Simulation summary

Crystal; Space group; System; Functional; Result; lab value
ScIn3S6 (scandium indium sulfide); No. 109; -; r²SCAN+rVV10; "calculated density 4.13 g/cm^3; crystal binding energy relative to isolated atoms 4.17 eV per atom"; -
SmAgUO5 (samarium silver uranium oxide); No. 2; -; r2SCAN meta-GGA; "calculated density 7.95 g/cm^3; decomposition energy (negative if stable) 65 meV/atom"; -
BeB2C2; No. 59; -; r2SCAN meta-GGA; "calculated density 2.33 g/cm^3; decomposition energy (negative if stable) 12 meV/atom; crystal binding energy relative to isolated atoms 6.43 eV per atom"; -
Ru3Ge2; R-3m; -; r2SCAN meta-GGA; "calculated density 10.54 g/cm^3; decomposition energy (negative if stable) 210 meV/atom; crystal binding energy relative to isolated atoms 5.34 eV per atom; DOS at the Fermi level 0.86 per eV per atom"; -
Al2Si; P-3m1; -; r2SCAN meta-GGA; "calculated density 3.00 g/cm^3; decomposition energy (negative if stable) 211 meV/atom; crystal binding energy relative to isolated atoms 3.74 eV per atom; DOS at the Fermi level 0.37 per eV per atom"; -
CoO (cobalt oxide); No. 194; -; r²SCAN+U; calculated density 6.39 g/cm^3; CoO (rock salt, Fm-3m): density 6.438 g/cm³ (299 K, X-ray density)
HfMo2O5 (hafnium molybdenum oxide); No. 12; -; r2SCAN meta-GGA; "calculated density 8.11 g/cm^3; decomposition energy (negative if stable) 183 meV/atom; crystal binding energy relative to isolated atoms 6.41 eV per atom"; -
YTiBO5; No. 2; no spin; r2SCAN meta-GGA; "calculated density 4.58 g/cm^3; crystal binding energy relative to isolated atoms 6.93 eV per atom"; -